First-principles data

gas-phase dissociation MgCp2⁺ → MgCp + Cp⁺; ωB97M-V//ωB97X-D3(BJ) (remark: not checked against measurements); dissociation energy D_0: 3.85 eV
the gas-phase dissociation GaBr3(OMe2)⁺ → GaBr3 + Me2O⁺; ωB97M-V//ωB97X-D3(BJ) (remark: not checked against measurements); dissociation energy D_0: 1.29 eV
gas-phase dissociation GeCl4(NHMe2)⁻ → GeCl3(NHMe2)⁻ (as loosely held pieces) + Cl; ωB97M-V//ωB97X-D3(BJ) (remark: not checked against measurements); dissociation energy D_0: 1.84 eV
unimolecular decomposition of the free ReO₂(NH₂) cation to O + ReO(NH₂)⁺; ωB97M-V//ωB97X-D3(BJ) (remark: not checked against measurements); dissociation energy D_0: 6.05 eV
gas-phase dissociation SiCl3(NEtMe)⁻ → SiCl2(NEtMe)⁻ + Cl; ωB97M-V//ωB97X-D3(BJ) (remark: not checked against measurements); dissociation energy D_0: 2.61 eV
the gas-phase dissociation RhCp(CO)⁺ → RhCp⁺ + CO; ωB97M-V//ωB97X-D3(BJ) (remark: not checked against measurements); dissociation energy D_0: 1.52 eV
dissociation of GeH₂(CF₃)⁻ into GeH(CF₃)⁻ and H in the gas phase; ωB97M-V//ωB97X-D3(BJ) (remark: not checked against measurements); dissociation energy D_0: 3.02 eV
gas-phase dissociation Ti(NMe2)2(OH)2⁻ → Ti(NMe2)2(OH) + OH⁻; ωB97M-V//ωB97X-D3(BJ) (remark: not checked against measurements); dissociation energy D_0: 3.45 eV
anion dissociation (GeF₂I₂⁻ → GeF₂I + I⁻, gas phase); ωB97M-V//ωB97X-D3(BJ) (remark: not checked against measurements); dissociation energy D_0: 1.90 eV
gas-phase dissociation Ru(allyl)Br⁻ → RuBr⁻ + allyl; ωB97M-V//ωB97X-D3(BJ) (remark: not checked against measurements); dissociation energy D_0: 3.41 eV
the gas-phase dissociation AlH(NEtMe)⁺ → AlH⁺ + NEtMe; ωB97M-V//ωB97X-D3(BJ) (remark: not checked against measurements); dissociation energy D_0: 4.39 eV
dissociation of MoOF₂⁻ into MoF₂⁻ and O in the gas phase; ωB97M-V//ωB97X-D3(BJ) (remark: not checked against measurements; a ground state's spin is unsure); dissociation energy D_0: 7.08 eV
the gas-phase dissociation YCl3(PH3)⁺ → YCl2(PH3)⁺ + Cl; ωB97M-V//ωB97X-D3(BJ) (remark: not checked against measurements); dissociation energy D_0: 1.55 eV
the gas-phase dissociation InMe2(OH)⁻ → InMe(OH) + CH3⁻; ωB97M-V//ωB97X-D3(BJ) (remark: not checked against measurements); dissociation energy D_0: 3.01 eV
gas-phase dissociation YCl2(NEtMe)⁻ → YCl(NEtMe) + Cl⁻; ωB97M-V//ωB97X-D3(BJ) (remark: not checked against measurements); dissociation energy D_0: 2.77 eV
anion dissociation (SiHFI₂⁻ → SiFI₂ + H⁻, gas phase); ωB97M-V//ωB97X-D3(BJ) (remark: not checked against measurements); dissociation energy D_0: 4.12 eV
the gas-phase dissociation IrMe(CO)⁻ → Ir(CO) + CH3⁻; ωB97M-V//ωB97X-D3(BJ) (remark: not checked against measurements; includes a large, rough spin-orbit shift); dissociation energy D_0: 4.43 eV
anion dissociation (RuBr₂(CO)⁻ → RuBr(CO) + Br⁻, gas phase); ωB97M-V//ωB97X-D3(BJ) (remark: not checked against measurements; a ground state's spin is unsure); dissociation energy D_0: 2.81 eV
gas-phase dissociation MoMeF4⁻ → MoF4⁻ + CH3; ωB97M-V//ωB97X-D3(BJ) (remark: not checked against measurements); dissociation energy D_0: 2.20 eV
dissociation of IrHF₃⁻ into IrHF₂⁻ and F in the gas phase; ωB97M-V//ωB97X-D3(BJ) (remark: not checked against measurements); dissociation energy D_0: 4.18 eV
gas-phase dissociation HfMe(OMe)⁺ → Hf(OMe) + CH3⁺; ωB97M-V//ωB97X-D3(BJ) (remark: not checked against measurements); dissociation energy D_0: 6.40 eV
the gas-phase dissociation RuCpCl⁺ → RuCp⁺ + Cl; ωB97M-V//ωB97X-D3(BJ) (remark: not checked against measurements); dissociation energy D_0: 2.80 eV
the gas-phase dissociation InMeF(dmp)⁺ → InMeF + dmp⁺ (rearranged), dmp: 3-dimethylaminopropyl; ωB97M-V//ωB97X-D3(BJ) (remark: not checked against measurements); dissociation energy D_0: 0.60 eV
the gas-phase dissociation SbCl2I⁺ → SbClI + Cl⁺; ωB97M-V//ωB97X-D3(BJ) (remark: not checked against measurements); dissociation energy D_0: 6.67 eV
formation of the Co(OH)⁻ product ion from gas-phase Co(OH)₂⁻ by OH loss; ωB97M-V//ωB97X-D3(BJ) (remark: not checked against measurements); dissociation energy D_0: 4.45 eV
unimolecular decomposition of the free MoCl₂I cation to Cl + MoClI⁺; ωB97M-V//ωB97X-D3(BJ) (remark: not checked against measurements); dissociation energy D_0: 3.53 eV
dissociation of PbOCl₂⁻ into PbOCl⁻ and Cl in the gas phase; ωB97M-V//ωB97X-D3(BJ) (remark: not checked against measurements); dissociation energy D_0: 2.67 eV
gas-phase dissociation ZnCl2(PH3)⁺ (in loosely held pieces) → ZnCl2⁺ + PH3; ωB97M-V//ωB97X-D3(BJ) (remark: not checked against measurements; DFT may falsely share the charge between the ion's pieces); dissociation energy D_0: 2.55 eV
gas-phase dissociation PMe2⁻ → PMe⁻ + CH3; ωB97M-V//ωB97X-D3(BJ) (remark: not checked against measurements); dissociation energy D_0: 2.92 eV
gas-phase dissociation GeCl(OEt)⁺ → GeCl⁺ + OEt; ωB97M-V//ωB97X-D3(BJ) (remark: not checked against measurements; a structure keeps a stray imaginary mode); dissociation energy D_0: 1.62 eV
gas-phase dissociation W(tBu)F5⁺ (in loosely held pieces) → WF5 + tBu⁺; ωB97M-V//ωB97X-D3(BJ) (remark: not checked against measurements); dissociation energy D_0: 0.35 eV
I⁺ loss from the rearranged gas-phase RuI₂(CO)₄⁺ ion to give RuI(CO)₄; ωB97M-V//ωB97X-D3(BJ) (remark: not checked against measurements; includes a large, rough spin-orbit shift); dissociation energy D_0: 4.46 eV